Computed values

CuPdNiSn in F-43m, on the lattice of CuPdNiGa | PBE | computed energy band gap: 0.0 eV
bcc chromium | PBE (remark: doubtful) | lattice parameter a: 2.848 Å | crystallographic density Dx: 7.476 g cm⁻³ | average distance from each atom to its closest neighbor: 2.466 Å | minimum distance from Cr to any other atom: 2.466 Å [expt.: a = 2.884 Å (α cI2), density 7194 kg/m³ (298 K)]